{"formula": "intermediate of the gas-phase protolysis Ru(CH3)Cp(CO)2 + CH3OH → Ru(CH3O)Cp(CO)2 + CH4", "case": "singlet, in which the incoming O or N is bound to a CO's carbon", "xc": "r2SCAN-D4//ωB97X-D3(BJ)", "remark": "not checked against measurements", "enthalpy at 298 K relative to the separated reactants [kJ/mol]": 44.7}
{"formula": "intermediate in the formation of Ta(OH)4Cl and HCl from Ta(OH)3Cl2 and H2O by vapor-phase protonolysis", "case": "singlet, whose only reacting bonds are the old H-O and the new Ta-O, off the path", "xc": "PW6B95-D3(BJ)//ωB97X-D3(BJ)", "remark": "not checked against measurements", "enthalpy at 298 K relative to the separated reactants [kJ/mol]": 2.5}
{"formula": "the product complex of the gas-phase protolysis Nb(CH3O)5 + HCl → Nb(CH3O)4Cl + CH3OH", "case": "singlet", "xc": "ωB97M-V//ωB97X-D3(BJ)", "remark": "not checked against measurements", "enthalpy at 298 K relative to the separated reactants [kJ/mol]": -98.9}
{"formula": "association complex formed by HfHF3 and BH3 in the gas phase before they exchange ligands to yield HfH2F2 and BH2F", "case": "spin multiplicity 1", "xc": "r2SCAN-D4//ωB97X-D3(BJ)", "remark": "not checked against measurements", "enthalpy at 298 K relative to the separated reactants [kJ/mol]": -215.0}
{"formula": "intermediate species in the vapor-phase ligand exchange of WO(CH3)2F2 with Al(CH3)3 producing WO(CH3)3F and Al(CH3)2F", "case": "singlet state, old and new bonds both present", "xc": "PW6B95-D3(BJ)//ωB97X-D3(BJ) (ωB97X-V for some structures)", "remark": "not checked against measurements", "enthalpy at 298 K relative to the separated reactants [kJ/mol]": -102.6}
{"formula": "gas-phase adduct of MoBr4 with CH3CH2I preceding oxidative addition to form Mo(C2H5)Br4I", "case": "spin multiplicity 3", "xc": "ωB97M-V//ωB97X-D3(BJ)", "remark": "not checked against measurements", "enthalpy at 298 K relative to the separated reactants [kJ/mol]": -32.5}
{"formula": "association complex formed by ScHCl2 and SiH4 in the gas phase before they exchange ligands to yield ScH2Cl and SiH3Cl", "case": "spin multiplicity 1", "xc": "PBE0-D3(BJ)//ωB97X-D3(BJ)", "remark": "not checked against measurements", "enthalpy at 298 K relative to the separated reactants [kJ/mol]": -39.5}
{"formula": "reactant complex of the gas-phase abstraction Ru(cod)(CO)3 + O → Ru(cyclo[CH2CH2CHCHCH2CHCHCH])(CO)3 + OH", "case": "triplet; cod: 1,5-cyclooctadiene", "xc": "r2SCAN-D4//ωB97X-D3(BJ)", "remark": "not checked against measurements", "enthalpy at 298 K relative to the separated reactants [kJ/mol]": -143.8}